{"formula": "low-density a-InGaZnO4 (ρ = 4.75 g/cm³)", "case": "O atom (neighbours Zn at 1.89 Å (which has 4 O), In at 2.07 Å (3 O), In at 2.15 Å (5 O); 2.95 Å from the defect) at an O vacancy holding one H (charge 0; as H on metal; the missing O was bonded to 2 In, 1 Ga and 1 Zn; nearest metals Zn at 2.0 Å, Ga at 2.2 Å, In at 2.6 Å, In at 2.9 Å and Ga at 3.2 Å)", "xc": "LAK on r2SCAN geometries", "remark": "not checked against measurements; a learned potential made the glass; this form is never the stable one in HSE06", "Fermi contact coupling A_iso of ¹⁷O [MHz]": -68.7, "principal ¹⁷O HFCC (smallest in magnitude) [MHz]": -53.9, "principal value of A(¹⁷O) with the second-largest magnitude [MHz]": -54.5, "¹⁷O HFC tensor principal value of greatest magnitude [MHz]": -97.7}